Simulation summary

scandium aluminum nitride Sc6AlN7 in R-3, No. 148 | PET-OMat-S (machine-learned potential) | VRH shear modulus G 145.5 GPa | E_VRH 350.6 GPa | elastic stiffness coefficient c11 402.1 GPa | elastic stiffness coefficient c12 101.3 GPa | elastic stiffness coefficient c13 89.22 GPa | elastic stiffness coefficient c33 417.4 GPa
magnesium silver tin sulfide MgAg2SnS4 in P-42m, No. 111 | PET-OMat-S (machine-learned potential) | VRH shear modulus G 16.20 GPa | E_VRH 43.98 GPa | elastic stiffness coefficient c11 63.08 GPa | elastic stiffness coefficient c12 46.04 GPa | elastic stiffness coefficient c13 44.31 GPa | elastic stiffness coefficient c33 66.55 GPa
magnesium zirconium oxide MgZr2O5 in Cmcm, No. 63 | DFT (PBEsol) | VRH shear modulus G 59.96 GPa | E_VRH 158.8 GPa | highest zone-center phonon frequency of the computed cell 715.4 cm^-1 | ν_VRH 0.324 | isotropic aggregate V_P 7.198 km/s | v_t (polycrystal) 3.670 km/s
Ti3MoRu2 in Cmmm | PET-OMat-S (machine-learned potential) | VRH shear modulus G 68.39 GPa | E_VRH 183.6 GPa | ν_VRH 0.342 | isotropic aggregate V_P 5.912 km/s | v_t (polycrystal) 2.897 km/s | elastic-constant Debye temperature T_D 392.8 K